First-principles data

With r²SCAN, we obtain for an O atom (bonded to 1 In, 1 Ga and 1 Zn; 3.76 Å from the defect) at interstitial H (charge -1; as H on metal; nearest metals In at 1.9 Å, In at 2.0 Å, Zn at 3.3 Å, Zn at 3.3 Å and Ga at 3.3 Å) in amorphous InGaZnO$_4$ (remark: not checked against measurements; a learned potential made the glass; usually not the lowest form at this charge; without the cell's charged background, about 0.2 eV higher per unit of positive charge; with the core hole its sign may differ) an initial-state O 1s binding-energy shift (relative to its element's mean in the defect-free film) of -0.19 eV and an initial-state O 1s binding-energy shift (relative to the same atom without the defect) of -0.01 eV.